{"formula": "bare TiN(100)", "case": "reaction AlH3(NMe3) → AlH2(NMe3)* + H* (AlH3(NMe3) = trihydrido(trimethylamine)aluminium), 1.16 nm² cell", "xc": "optB88-vdW//r²SCAN+rVV10", "remark": "r2SCAN+rVV10 missed its lab check on barriers; its electronic state is in doubt", "ETS − EIS, with the adsorbed state as initial state (IS) [eV]": 1.42, "transition-state energy relative to the separated reactants [eV]": -0.52}